DFT results

Task: estimate the r2SCAN+U result for RuSnCrO₆ (space group P4₂nm) (at 600 K).
Answer: cubic anharmonic force as a percentage of the harmonic force at classical thermal displacements 21, 100 × τ_4ph⁻¹/τ_total⁻¹ for heat-carrying modes 5 and tunnelling contribution as a percentage of thermal conductivity 5

Q: What does r2SCAN+U and HSE06 give for SnMnCaO₄ (space group Imma)?
A: The vibrational frequency with the highest IR intensity is 355 1/cm, the intensity of the strongest IR band is 1391 km/mol, the total infrared absorption intensity is 4290 km/mol and the maximum polar-mode LO frequency ω_LO is 676 1/cm.

Q: What does r2SCAN+U give for TiNaSi₂O₆ (space group P1̄)?
A: The total magnetic moment per atom is 0.00 μB/atom.

Task: estimate the DFT (r2SCAN) result for GaHo₃S₆ (space group Cmc2₁) (remark: signs depend on the cell's orientation).
Answer: piezo constant e15 0.07 C/m2, piezo constant e24 -0.02 C/m2, piezo constant e31 -0.09 C/m2, piezo constant e32 -0.19 C/m2 and piezo constant e33 0.13 C/m2

Task: estimate the r2SCAN+U result for pyrophanite (TiMnO₃).
Answer: axial thermal expansivity (1/a)(da/dT) at 300 K 6.9 ppm/K, b-axis CTE at 300 K 6.9 ppm/K and coefficient of thermal expansion (CTE) in the c direction at 300 K 11.6 ppm/K

Q: What does HSE06 + SOC give for electrons in HgSnS (space group Cmcm)?
A: The S (600 K, doping 1e+18 cm⁻³) is -18 μV/K, the S (600 K, doping 1e+19 cm⁻³) is -19 μV/K, the S (600 K, doping 1e+20 cm⁻³) is -27 μV/K and the S (600 K, doping 1e+21 cm⁻³) is -24 μV/K.

Q: What does r2SCAN + SOC give for holes in 15R-SiC (space group R3m)?
A: The S (900 K, doping 1e+18 cm⁻³) is 738 μV/K, the S (900 K, doping 1e+19 cm⁻³) is 540 μV/K, the S (900 K, doping 1e+20 cm⁻³) is 343 μV/K and the S (900 K, doping 1e+21 cm⁻³) is 156 μV/K.

Q: What does DFT (r2SCAN) give for WIn₆O₁₂ (space group R3̄)?
A: The mean coefficient of linear thermal expansion at 1000 K is 8.6 ppm/K and the mean coefficient of linear thermal expansion at 1300 K is 8.7 ppm/K.

Q: What does DFT (r2SCAN) give for ScSbSe₃ (space group R3m) (remark: signs depend on the cell's orientation)?
A: The second-order NLO tensor element d22 is 189 pm/V, the second-order NLO tensor element d33 is -172 pm/V and the second-order NLO tensor element d31 is 72.1 pm/V.

Q: What does r2SCAN+rVV10 give for InSbSe₃ (space group Pnma)?
A: The phonon cutoff frequency is 223 1/cm, the mean vibrational frequency is 123 1/cm, the equivalent Debye temperature for the first phonon frequency moment is 236 K, the widest phononic band gap is 0 1/cm, the vibrational zero-point energy is 22.9 meV atom⁻¹ and the specific isochoric heat capacity c_v at T = 298 K is 0.254 J g⁻¹ K⁻¹.

Q: What does r2SCAN + SOC give for positive charge carriers (holes) in P-AuBr?
A: The S (300 K, doping 1e+18 cm⁻³) is 629 μV/K, the S (300 K, doping 1e+19 cm⁻³) is 430 μV/K, the S (300 K, doping 1e+20 cm⁻³) is 234 μV/K and the S (300 K, doping 1e+21 cm⁻³) is 67 μV/K.

Q: What does DFT (r2SCAN) give for TiGe (space group Cmcm)?
A: The maximum phonon energy is 38 meV.

Q: What does HSE06 + SOC give for electrons in CaHfSiO5 (space group C2/c)?
A: The S (300 K, doping 1e+18 cm⁻³) is -425 μV/K, the S (300 K, doping 1e+19 cm⁻³) is -234 μV/K, the S (300 K, doping 1e+20 cm⁻³) is -100 μV/K and the S (300 K, doping 1e+21 cm⁻³) is -42 μV/K.

Task: estimate the DFT (r2SCAN) result for BaY2MnS5 (space group I4/mcm).
Answer: rms thermal displacement of Ba atoms parallel to c at 298 K 0.116 Å, √⟨u_⊥c²⟩ of Ba at 298 K 0.101 Å, rms thermal displacement of Y atoms parallel to c at 298 K 0.094 Å, √⟨u_⊥c²⟩ of Y at 298 K 0.093 Å, rms thermal displacement of Mn atoms parallel to c at 298 K 0.078 Å and √⟨u_⊥c²⟩ of Mn at 298 K 0.103 Å

Q: What does DFT (r2SCAN) give for CuN₂O₆ (space group Pmn2₁)?
A: The distance to the convex hull is 0.0 meV atom⁻¹, the cohesive energy is 3.76 eV atom⁻¹ and the volumetric mass density is 2.64 g/cm3.

Task: estimate the r2SCAN+rVV10 result for ordered Mg₀.₂Cd₀.₈S (space group R3m) (remark: without LO-TO splitting).
Answer: highest Γ-point phonon frequency 376 1/cm

Q: What does r2SCAN + SOC give for SnCuAsS₄ (space group Imma) (remark: The undoped crystal's own electrons and holes change the coefficient by 10 μV/K or more up to 10¹⁸ per cm³ at 300 K, up to 10¹⁹ at 600 K and up to 10²⁰ at 900 K, and the second set's often at heavier doping and lower temperature too. Those values, of which some even have their sign reversed, hang on the gap, and on giving electrons and holes the same relaxation time. r2SCAN usually makes a gap too narrow. HSE06 gives these bands a gap of 0.66 eV)?
A: The undoped thermopower S at 300 K with relaxation time inversely proportional to the DOS is -455 μV/K, the undoped thermopower S at 600 K with relaxation time inversely proportional to the DOS is -238 μV/K and the undoped thermopower S at 900 K with relaxation time inversely proportional to the DOS is -193 μV/K.

Q: What does r2SCAN+U and HSE06 give for Fe₂Cu₃CaSb₂O₁₂ (space group Pn3̄)?
A: The ε_∞ is 4.82, the ionic part of the relative permittivity is 13.1, the refractive index is 2.20, the linear birefringence is 0.000, the normal-incidence reflectance below the band gap is 0.140 and the electronic polarizability α_e is 28.3 Å³ per formula unit.

Q: What does HSE06 + SOC give for positive charge carriers (holes) in Sn₃SrSe₄ (space group Pm)?
A: The S (600 K, doping 1e+18 cm⁻³) is 462 μV/K, the S (600 K, doping 1e+19 cm⁻³) is 268 μV/K and the S (600 K, doping 1e+20 cm⁻³) is 101 μV/K.

Task: estimate the DFT (r2SCAN) result for monoclinic AgK₂F₄.
Answer: √⟨u_a²⟩ of K at 298 K 0.131 Å, rms vibrational amplitude of K in the b direction at 298 K 0.144 Å, rms thermal displacement of K atoms parallel to c at 298 K 0.123 Å, √⟨u_a²⟩ of Ag at 298 K 0.115 Å, rms vibrational amplitude of Ag in the b direction at 298 K 0.115 Å and rms thermal displacement of Ag atoms parallel to c at 298 K 0.117 Å

Q: What does DFT (r2SCAN) give for SnEuF₇ (space group P2₁)?
A: The heat of formation is -3.29 eV atom⁻¹.

Q: What does DFT (r2SCAN) give for SrK₂P₂O₆ (space group C2/m)?
A: The specific isochoric heat capacity c_v at T = 298 K is 0.626 J g⁻¹ K⁻¹.

Task: estimate the DFT (r2SCAN) result for Ba2CaWN4 (space group Fddd) (at 300 K).
Answer: grain-interior phonon thermal conductivity parallel to a at 100 nm grain size 0.87 W m-1 K-1, κ_L along b in a single 100 nm grain 0.76 W m-1 K-1 and intragrain lattice thermal conductivity along c for a grain size of 100 nm 0.69 W m-1 K-1

Task: estimate the DFT (r2SCAN) result for Ru 3d in tetragonal RuNb (reference: ruthenium, in space group 194).
Answer: binding energy E_B (E_F = 0) 279.83 eV, ΔBE -0.17 eV, initial-state core-level shift -0.11 eV and final-state contribution to the core-level shift -0.05 eV

Q: What does HSE06 + SOC give for positive charge carriers (holes) in In₂AuAgO₄ (space group P6̄m2)?
A: The maximum S²σ/τ at 300 K is 40 ×10¹⁰ W/(m K² s), the maximum S²σ/τ at 600 K is 64 ×10¹⁰ W/(m K² s) and the maximum S²σ/τ at 900 K is 78 ×10¹⁰ W/(m K² s).

Task: estimate the DFT (r2SCAN) result for MoK₂O₃S (space group C2/m).
Answer: K phonon band center 115 1/cm, Mo phonon band center 271 1/cm, O phonon band center 404 1/cm and S phonon band center 221 1/cm

Task: estimate the HSE06 + SOC result for K₅Te₃ (space group I4/m).
Answer: σ/τ (undoped, 600 K) 0.045 ×10¹⁸ per Ω m s and σ/τ (undoped, 900 K) 0.67 ×10¹⁸ per Ω m s

Q: What does DFT (r2SCAN) give for Eu₂BrClF₂ (space group P4mm) (at 300 K)?
A: The median speed of heat-carrying phonons along the lowest-κ direction is 1.2 km/s and the median relaxation time of heat-carrying phonons along the lowest-κ direction is 9.2 ps.

Q: What does r2SCAN+rVV10 give for Sc₂Se₃ (space group R3̄m)?
A: The root-mean-square displacement of Sc along one axis at 298 K is 0.098 Å and the root-mean-square displacement of Se along one axis at 298 K is 0.095 Å.

Task: estimate the r2SCAN+rVV10 result for In₂BaP₂ (space group P6₃/mmc).
Answer: root-mean-square displacement of Ba along one axis at 0 K 0.039 Å, root-mean-square displacement of In along one axis at 0 K 0.040 Å and root-mean-square displacement of P along one axis at 0 K 0.051 Å

Q: What does DFT (r2SCAN) give for BiSrO₂I (space group Cmcm) (at 600 K)?
A: The frequency below which phonons contribute 50% of κ_L is 48 1/cm and the frequency below which phonons contribute 90% of κ_L is 343 1/cm.

Task: estimate the r2SCAN + SOC result for ordered Mg₀.₂Cd₀.₈Se (space group R3m).
Answer: intrinsic Seebeck coefficient along the a axis at 900 K -512 μV/K and intrinsic Seebeck coefficient along the c axis at 900 K -686 μV/K